First-principles data

harmonic transition-state theory on rev-vdW-DF2 predicts that *CH₂CH₂CO + *O → *CHCH₂CO + *OH on Ir(100) (remark: this method missed its lab check on barriers) has a log10 of the forward rate constant in s⁻¹ (200 °C, per site at unit coverages) of 4.1, a log10 of the forward rate constant in s⁻¹ (300 °C, per site at unit coverages) of 5.6, a log10 of the forward rate constant in s⁻¹ (400 °C, per site at unit coverages) of 6.7 and a log10 of the backward rate constant in s⁻¹ (300 °C, per site at unit coverages) of 2.5.
PBEsol on HSE06 geometries predicts that Ir on Ga's site in wurtzite GaN (P63mc) (charge 0, spin 1, about Cs symmetry, nucleus: Ga with 4 N at 1.94 to 1.97 Å, 3.26 Å from the atom with the most spin) has a quadrupole coupling eQVzz/h of ⁶⁹Ga of 6.81 MHz and a net spin on the atom (in its Voronoi cell) of 0.005 electrons.
r²SCAN ΔSCF predicts that a pair made of substitutional O on the N site and substitutional Si on the B site (ON–SiB) in BN (F-43m) (charge 0, atom: O with 2 B at 1.44 Å and 1 Si at 1.68 Å, part of the defect) (remark: such values missed their lab check) has a core-level O 1s binding-energy shift (relative to O on N's site at charge +1) of -2.27 eV, an initial-state part of the O 1s shift (relative to O on N's site at charge +1) of -2.87 eV and a final-state (screening) part of the O 1s shift (relative to O on N's site at charge +1) of 0.60 eV.
r²SCAN+rVV10 predicts that the ligand transfer F* + SiHCl(CH3)2 → Cl* + SiHF(CH3)2, which hands Cl to a top Zr atom (originally bonded to 6 F) on amorphous ZrF4 (1.39 nm² cell) (remark: one site of one small amorphous model) has a zero-point correction to the activation barrier (from the adsorbed state) of 0.00 eV, a zero-point correction to the transition-state energy (relative to the separated reactants) of 0.04 eV, a zero-point correction to the adsorption energy before reaction of 0.03 eV and a zero-point correction to the reaction energy (from the separated reactants to the separated products) of 0.00 eV.
DD-r²SCAN predicts that a pair made of substitutional Ge on the Si site and substitutional Hf on the Si site (GeSi–HfSi) in β-Si₃N₄ (net spin 0 μB at charge 0 and 1 μB at charge -1) (remark: one charge is never the lowest (negative U); the pair isn't bound at some charges; such values missed their lab check) has a vertical emission energy if radiative (electron capture at charge 0) of 0.76 eV, a vertical photoionization energy (electron release from charge -1) of 2.88 eV, a vertical emission energy if radiative (hole capture at charge -1) of 4.07 eV and a vertical photoionization energy (hole release from charge 0) of 6.19 eV.
PBEsol on HSE06 geometries predicts that a pair made of substitutional Sc on the Al site and substitutional Ti on the Al site (ScAl–TiAl) in AlN (charge 0, spin 1/2, about Cs symmetry, nucleus: Al with 4 N at 1.87 to 1.90 Å, 3.16 Å from the atom with the most spin, mean of 2 alike) has a quadrupole coupling eQVzz/h of ²⁷Al of 1.65 MHz and a net spin on the atom (in its Voronoi cell) of 0.005 electrons.
r²SCAN ΔSCF gives the O atom (of those within 4 Å) whose 1s level changes most at an O vacancy holding one H (charge -1; with two electrons trapped on metals) in amorphous mixed oxide of indium, gallium and zinc in the atomic proportions 10:1:1 (remark: not checked against measurements; a learned potential made the glass; most sites may ionize in a larger cell; some sites aren't minima in HSE06; some sites include a lasting rearrangement of the glass; most sites are probably less stable than at charge +1) a scatter (1σ) of the core-level O 1s binding-energy shift (over 23 sites) of 0.35 eV.
HISS predicts that Ga on Hf's site next to a vacancy of O in HfZrO4 (Pc) (on the O site with 2 Hf + 1 Zr neighbours at a mean 2.11 Å, net spin 1 μB at charge -2 and 0 μB at charge -3) (remark: it has rearranged away from the named sites; the host also self-traps holes; such values missed their lab check) has an emission width at 0 K (hole capture at charge -3) of 0.46 eV.
HISS gives an O vacancy with 2 H atoms added near the interface between Al₂O₃ and GaN(0001) (2.7 Å into the amorphous Al2O3 from interface 1, the Ga face, (0001), of GaN against Al2O3) (remark: one site in one model; a metastable level in HSE06; the passivant doesn't stay bonded at the defect; includes a wider rearrangement of the stack; the defect moves or rebonds away from this site; the same calculation in HSE06 missed its lab check) a transition level above valence band of GaN (+4/+3) of 2.97 eV.
r²SCAN with a full core hole gives an O atom (neighbours Ga at 1.86 Å (which has 4 O), In at 2.19 Å (5 O), In at 2.33 Å (5 O), In at 2.36 Å (5 O)) in low-density non-crystalline InGaZnO₄ (mass density 5.24 g/cm³) (defect-free, quenched sample 5, 1 eV broadening, energy scale calibrated to ZnO's measured peak) (remark: not checked against measurements; a learned potential made the glass) a peak cross-section of the O K-edge absorption (1st of 3 peaks) of 0.91 Mb, a peak cross-section of the O K-edge absorption (2nd of 3 peaks) of 0.89 Mb and a peak cross-section of the O K-edge absorption (3rd of 3 peaks) of 0.88 Mb.
G0W0@ωB97X-D3(BJ)//ωB97X-D3(BJ) gives gaseous TaOI2 (name: diiodooxotantalum) (remark: not checked against measurements) a binding energy of occupied level 1 (counted from the highest, with levels of like energy grouped) of 8.8 eV, a binding energy of occupied level 2 (counted from the highest, with levels of like energy grouped) of 10.3 eV, a binding energy of occupied level 3 (counted from the highest, with levels of like energy grouped) of 10.7 eV, a binding energy of occupied level 4 (counted from the highest, with levels of like energy grouped) of 10.7 eV, a binding energy of occupied level 5 (counted from the highest, with levels of like energy grouped) of 10.8 eV and a binding energy of occupied level 6 (counted from the highest, with levels of like energy grouped) of 11.2 eV.
harmonic transition-state theory on RPBE//rev-vdW-DF2 gives adsorbed SiH₄ → adsorbed SiH₃ + adsorbed H on Ni/Si-terminated NiSi(111) bearing 1.9 Me-amd ligands per nm² (1.54 nm² cell, Me-amd: N,N'-dimethylacetamidinate) (remark: an adsorbed state may be short-lived; the search may have missed a lower arrangement of the layer) a log10 of the forward rate constant in s⁻¹ (200 °C) of 5.0, a log10 of the forward rate constant in s⁻¹ (300 °C) of 5.9 and a log10 of the forward rate constant in s⁻¹ (400 °C) of 6.6.